DFT results

Zr4Ni7PdSb4 (space group Cmc21), far pair; PET-MAD-S 1.6 (machine-learned potential); E_int of the pair (< 0 for attraction) -0.045 eV
In3AlAs4 (space group #156), (11-20) face, d_slab = 8.4 Å; r2SCAN+rVV10; surface energy 0.64 J m-2
SrSeO4 (space group #63), (001) face, d_slab = 11.3 Å; r2SCAN+D3(BJ)-ATM; surface energy 0.44 J m-2
BeCd3S2Te2 (space group #160), (11-20) face, d_slab = 4.2 Å; DFT (PBEsol); conduction band minimum below the vacuum level 3.52 eV
Mo5Pt4 (space group I4/mmm); hybrid DFT (HSE06); theoretical energy band gap 0.00 eV
NiAlNO (space group P4/nmm), (100) surface, 5.3 Å film; hybrid DFT (HSE06); net magnetization 0.17 μB/atom
Mg2Au3Bi (space group #123), (101) face, d_slab = 12.7 Å; r2SCAN+SOC; average DOS within approximately ±0.2 eV of the Fermi level 0.417 states/eV per atom
ZrRhAl2 (space group #123), aluminum-site gallium (Ga_Al), 1-in-16 replacement; hybrid DFT (HSE06); average DOS within approximately ±0.4 eV of the Fermi level 0.437 states/eV per atom
GdPdSb, film with its surfaces parallel to the (10-10) planes, ca. 8 Å thick, outermost palladium exchanged for gold; HSE03; average DOS within approximately ±0.2 eV of the Fermi level 0.209 states/eV per atom; spin polarisation in the vicinity of the Fermi level 3.57 %; largest atomic spin magnetic moment 7.179 Bohr magnetons
FrK3Cl4 (space group #65); hybrid DFT (HSE06); theoretical widest DOS gap near the Fermi level E_F 5.919 eV; theoretical occupied-unoccupied gap 5.919 eV
ScO2 (space group #12), oxygen-site arsenic (As_O) (next to 4 Sc), 1-in-16 replacement; r2SCAN+D3(BJ)-ATM; total magnetization of the cell 1 Bohr magnetons; largest atomic spin magnetic moment 0.173 Bohr magnetons
RhPdZnGa (space group #99); HSE12; theoretical energy band gap 0.00 eV
alpha-TiPd, titanium-site hafnium (Hf_Ti), 1-in-16 replacement; SG4; average DOS within approximately ±0.4 eV of the Fermi level 1.163 states/eV per atom
TiCoNiZn (space group #119), (100) face, d_slab = 7.7 Å; DFT (r2SCAN); work function 4.41 eV
Mg2MnSe3 (space group #8), neutral vacancy on the manganese sublattice (V_Mn), 30-atom supercell; PBEsol+DMFT (remark: not the ground state); maximum dynamically screened moment of a d shell in the paramagnetic state 4.763 Bohr magnetons; highest instantaneous on-site magnetic moment of the d electrons 4.790 Bohr magnetons
Ba2TiMoO6 (space group #139), oxygen-site chlorine (Cl_O), 1-in-18 replacement; r2SCAN+rVV10 (remark: doubtful: it includes the strain energy of another functional's geometry); substitution energy 3.87 eV